Computed values

SiO2 on Si(110), Si atom (bonded to 4 O at 1.61 to 1.63 Å; 4.9 Å from the defect's centre; 5.0 Å into the amorphous SiO2 from the interface) at a Si dangling bond (backed by three O) (charge 0; spin moment 1 μB; 4.3 Å into the amorphous SiO2 from the interface) in a stack; r2SCAN ΔSCF on HSE06 geometries (remark: atoms' shifts narrowly missed their lab check; one small model of the interface; the mean of any spin-split line; the frozen core made Si's shifts 12% too large in test molecules); change in the same atom's Si 2p binding energy on introducing the defect 0.00 eV